Relaxed structures from a DFT study of a free-standing 0.75 nm diameter [001] nanowire of Al3Ti (I4/mmm); D022 structure, 24 atoms per repeat

They can include metastable forms, forms that only their symmetry keeps from distorting, and reference structures, such as a clean host or a free molecule. Many lattices were held, and may come from another functional.

A wire (18 Al and 6 Ti atoms), relaxed in PBEsol:
24
Lattice="8.5557 0 0 0 17 0 0 -8.5 14.7224" pbc="T F F"
Al 8.552 3.283 4.175
Ti 4.275 3.332 4.263
Al 2.199 5.083 4.253
Al 6.35 5.082 4.256
Ti 8.552 5.138 6.053
Al 2.149 3.388 6.184
Al 6.395 3.409 6.21
Al 4.266 5.046 6.251
Ti 8.546 1.856 6.398
Al 4.278 1.824 6.464
Al 2.148 6.694 6.485
Al 6.395 6.685 6.49
Al 2.119 1.816 8.232
Al 6.423 1.807 8.237
Ti 4.267 6.637 8.328
Al 0 6.68 8.258
Al 8.544 3.451 8.472
Al 2.114 5.09 8.51
Al 6.431 5.111 8.536
Ti 4.275 3.366 8.67
Al 2.073 3.42 10.467
Al 6.478 3.417 10.469
Ti 8.553 5.169 10.457
Al 4.278 5.217 10.553

A wire (18 Al and 6 Ti atoms), relaxed in PBEsol:
24
Lattice="8.5557 0 0 0 17 0 0 -8.5 14.7224" pbc="T F F"
Al 0 3.329 4.53
Ti 4.278 3.324 4.606
Al 2.178 5.094 4.567
Al 6.378 5.094 4.567
Al 2.139 3.237 6.35
Al 6.417 3.237 6.35
Ti 0 5.362 6.251
Al 4.278 1.415 6.44
Ti 0 1.491 6.435
Al 4.278 5.189 6.425
Al 2.178 7.048 6.518
Al 6.378 7.049 6.518
Al 2.1 1.451 8.204
Al 6.456 1.451 8.204
Al 0 3.312 8.298
Ti 4.278 7.009 8.287
Al 0 7.085 8.282
Al 2.139 5.263 8.373
Al 6.417 5.263 8.373
Ti 4.278 3.138 8.471
Ti 0 5.176 10.116
Al 2.1 3.406 10.155
Al 6.456 3.406 10.155
Al 4.278 5.171 10.192

A wire (18 Al and 6 Ti atoms), relaxed in r2SCAN:
24
Lattice="8.5557 0 0 0 17 0 0 -8.5 14.7224" pbc="T F F"
Ti 4.015 3.364 3.819
Al 0.303 3.533 4.068
Al 2.093 5.228 4.428
Al 6.336 4.202 4.775
Al 2.258 2.378 5.481
Al 4.063 4.764 6.025
Al 4.914 2.188 6.089
Ti 8.315 5.421 6.225
Ti 8.133 2.546 6.369
Al 5.872 6.621 6.437
Al 2.211 6.803 6.514
Al 1.949 4.257 7.379
Al 6.152 4.214 7.64
Al 1.755 1.695 7.984
Al 6.346 1.584 8.166
Ti 3.94 5.987 8.371
Al 0.93 6.344 8.722
Ti 3.985 3.063 8.81
Al 8.48 3.608 8.78
Al 6.909 6.438 8.783
Al 2.174 4.578 10.193
Al 6.545 2.941 10.352
Al 5.312 5.118 10.401
Ti 8.117 5.126 10.858

A wire (18 Al and 6 Ti atoms, net moment 3.7 μB), relaxed in r2SCAN:
24
Lattice="8.5557 0 0 0 17 0 0 -8.5 14.7224" pbc="T F F"
Ti 3.979 3.455 3.779
Al 8.511 3.421 3.954
Al 1.814 5.084 4.431
Al 6.298 4.117 5.007
Al 1.97 2.329 5.162
Al 4.086 5.405 5.58
Al 4.364 2.644 6.38
Ti 8.406 5.074 6.397
Ti 8.161 2.418 6.499
Al 6.195 6.543 6.472
Al 2.031 6.774 6.455
Al 2.25 4.225 7.291
Al 2.037 1.621 7.72
Al 6.217 4.187 7.863
Al 6.129 1.516 8.108
Ti 4.045 6.039 8.213
Al 0.969 6.266 8.708
Al 0.32 3.368 8.949
Al 6.865 6.569 8.911
Ti 4.014 3.019 9.064
Al 2.412 4.802 10.215
Al 6.597 2.92 10.283
Al 5.27 5.083 10.434
Ti 8.166 5.121 10.796
